Calculated properties

crystal	symmetry	system	theory	remark	result	measured
CoIr3	I4/mmm	-	PBEsol+SOC	-	near-Fermi-level density of states (DOS, window half-width ≈ 0.2 eV) 1.225 states/eV per atom; largest on-site spin moment 0.816 Bohr magnetons; highest atom-resolved orbital moment mL in absolute value 0.011 Bohr magnetons	-
HgPd2MgSr	I-4m2	using the SrMgPd2Zn cell parameters	PET-MAD-S 1.6 (machine-learned potential)	-	arithmetic mean of the Voigt and Reuss shear moduli 19.62 GPa; Young's modulus E in the Hill approximation 54.88 GPa; elastic stiffness constant C11 100.6 GPa; elastic stiffness constant C12 69.88 GPa; elastic stiffness constant C13 89.96 GPa; elastic stiffness constant C33 155.9 GPa	-
VB4	Immm	using the NbB4 cell parameters	HISS	-	calculated VBM–CBM gap 0.00 eV	-
Ni2Al	I4/mcm	-	PBEsol	-	mean atomic volume 11.9 A^3/atom	-
coesite (silicon(IV) oxide)	-	+0.8% (010) biaxial strain	r2SCAN	-	calculated VBM–CBM gap 6.44 eV	unstrained SiO2 (amorphous, fused silica): band gap = 9.0 eV (298 K)
CaRb2Se2O8	R-3m	(0001) biaxial strain, ε∥ = -2.25%, ε⊥ = 0	TASK	doubtful	mh* (harmonic average over directions) 4.272 mₑ	-
Al2CuTi	P4/mmm	-	PBEsol	-	min. optical phonon freq. at Γ (imag. as negative) 155.8 cm⁻¹	-
MoWSi4C6	P3m1	-	HSE06	doubtful: it includes the strain energy of another functional's geometry	E_f 0.14 eV per atom	-
chromous bromide	Cmc2_1	-	rVV10	not the ground state	magnetization M 1.33 μ_B/atom	-
Bi2In8AsP3	Pm	-	r²SCAN+rVV10	-	mean atomic volume 24.7 A^3/atom	-
Rh2CoAs	I4/mmm	-	SevenNet-l3i5 (machine-learned potential)	-	E_f -0.14 eV per atom	-
PbV4C2As	P-6m2	-	HSE06	-	mean atomic volume 12.7 A^3/atom	-
Sr5BaO6	C2/m	-	rigid-ion Morse (force field)	-	K0 72 GPa	-
Ga4In2Te5Se	Cm	(010) biaxial strain, ε∥ = +3%, ε⊥ = 0	HSE06+D3	-	avg. NN distance rNN 2.625 Å; smallest first-neighbour distance of selenium 2.462 Å; distance from selenium to the furthest atom in its first coordination sphere 2.673 Å	-
C4H6AuF6N2P	Pa-3	-2% uniaxial strain along [110]	rVV10	doubtful: the cells may differ in a second way, such as a distortion that only some of them made, so their differences needn't come from the stated change	calculated VBM–CBM gap 4.39 eV	-
InNiPdSb	P4mm	-	PBEsol	-	mean atomic volume 17.6 A^3/atom	-
Ni3Co3Ru	R3m	-	r2SCAN	-	magnetization M 1.21 μ_B/atom	-
Al2GeS	I-42d	-	B1WC	-	lowest photon energy hν with α ≥ 10 μm⁻¹ 2.840 eV; optical reflectivity at a wavelength of 589 nm 28.68 %; 589 nm refractive index 3.306; extinction coefficient at 589 nm 0.000; 193 nm refractive index 1.718; extinction coefficient at 193 nm 2.418	-
Zn2Pb4S3Te3	P3m1	at 3 GPa	SevenNet-0 (machine-learned potential)	-	mean atomic volume 31.7 A^3/atom	-
CdBa2SeO6	Fm-3m	-	HSEsol	doubtful	mh* (harmonic average over directions) 1.480 mₑ	-
PtPbH6	R-3m	-	B1WC	-	mean atomic volume 9.7 A^3/atom	-
Hf3Zr3CoSb2	P-62m	-	PBEsol	-	E_f -0.62 eV per atom	-
ZrAs2O6F2	P-3m1	+1.2% uniaxial strain along [0001]	r²SCAN+D3(BJ)	doubtful: it relaxed to a cell whose proportions differ from the given one's by over 8%	E_strain -0.166 meV atom⁻¹; uniaxial tensile stress (negative in compression) 0.107 GPa	-
BiLaZn2O6	R-3	-	PBEsol	-	K0 130 GPa	-